Computed values

200 nm-grained copper with Σ5(310) coincidence site lattice boundaries and an addition of 0.11% indium
functional: VASP (PBEsol) with Borisov's relation
activation energy for diffusion of matrix atoms in the solute-covered GB: 1.07 eV
residual solute concentration in the matrix: 0.054 at%
segregation energy E_seg: -0.925 eV
log₁₀ of the time to failure in hours: 2.96

120 nm-grained copper with Σ5(310) coincidence site lattice boundaries and an addition of 0.15% yttrium
functional: DFT-PBE
activation energy for diffusion of matrix atoms in the solute-covered GB: 0.986 eV
segregation energy E_seg: -2.18 eV